When the aqueous cleavage of the Sn-N bond of SnF3-NHSn(OH)3 (a cluster model of the oxidised surface of a nitride of Sn) by F⁻ (3 further explicit waters, etchant at 1 mol/L, a path on which the metal first binds the new group) is calculated with ωB97M-V/SMD//B3LYP-D4 (remark: this method missed its lab check; a lower path may exist; the metal has fewer neighbors than in many solids, so may react far more easily than its film; the metal may hold too few waters; ωB97M-V's barriers on metals are below measured ones; forms with a further bridge, which can be much lower, were left out), the gas-phase electronic component of the free-energy barrier at 25 °C is 130.8 kJ mol⁻¹, the implicit-solvent correction to the activation free energy at 25 °C is -20.7 kJ mol⁻¹, the ΔZPVE term in ΔG‡ (25 °C) is -3.4 kJ mol⁻¹, the thermal enthalpy contribution to the Gibbs free energy of activation at 25 °C is 1.0 kJ mol⁻¹ and the entropic barrier −TΔS‡ at 25 °C is -2.2 kJ mol⁻¹. When the aqueous reaction of water with the InN model cluster InCl$_{2}$(H$_{2}$O)-NHIn(OH)$_{2}$(H$_{2}$O) that breaks the In–N bond (extra explicit H2O: 3, medium: pure water, reaction: hydrolysis) is calculated with ωB97M-V/SMD//B3LYP-D4 (remark: this method missed its lab check; the metal has fewer neighbors than in many solids, so may react far more easily than its film; the metal may hold too few waters; ωB97M-V's barriers on metals are below measured ones; forms with a further bridge, which can be much lower, were left out), the gas-phase electronic component of the free-energy barrier at 25 °C is 115.7 kJ mol⁻¹, the implicit-solvent correction to the activation free energy at 25 °C is -42.5 kJ mol⁻¹, the ΔZPVE term in ΔG‡ (25 °C) is -8.7 kJ mol⁻¹, the thermal enthalpy contribution to the Gibbs free energy of activation at 25 °C is 2.0 kJ mol⁻¹ and the entropic barrier −TΔS‡ at 25 °C is -6.7 kJ mol⁻¹.